orthorhombic Sc₄RuRh₃ [Pmmm] by DFT-r2SCAN → Drude plasma energy ħΩ_p 4.75 eV, root-mean-square Fermi velocity 6.72 ×10⁵ m/s, ρ_0λ product 16.1 ×10⁻¹⁶ Ω m², minimum unscreened plasma frequency 4.63 eV, largest intraband plasma frequency 4.87 eV, product of resistivity and electron mean free path along the most favourable axis 15.5 ×10⁻¹⁶ Ω m²
Ta4Nb3Re [P4/mmm] by DFT-r2SCAN → Drude plasma energy ħΩ_p 6.95 eV, root-mean-square Fermi velocity 5.74 ×10⁵ m/s, ρ_0λ product 6.18 ×10⁻¹⁶ Ω m², minimum unscreened plasma frequency 5.06 eV, largest intraband plasma frequency 7.73 eV, product of resistivity and electron mean free path along the most favourable axis 4.98 ×10⁻¹⁶ Ω m²
TaNb [P21/m] by DFT-r2SCAN → Drude plasma energy ħΩ_p 7.36 eV, root-mean-square Fermi velocity 5.36 ×10⁵ m/s, ρ_0λ product 5.23 ×10⁻¹⁶ Ω m², minimum unscreened plasma frequency 6.72 eV, largest intraband plasma frequency 8.13 eV, product of resistivity and electron mean free path along the most favourable axis 4.35 ×10⁻¹⁶ Ω m²
rhombohedral Y₃Mn₂Co₇ [R3̄m] by DFT-r2SCAN → Drude plasma energy ħΩ_p 2.87 eV, root-mean-square Fermi velocity 2.85 ×10⁵ m/s, ρ_0λ product 20.4 ×10⁻¹⁶ Ω m², minimum unscreened plasma frequency 2.50 eV, largest intraband plasma frequency 3.04 eV, product of resistivity and electron mean free path along the most favourable axis 18.6 ×10⁻¹⁶ Ω m²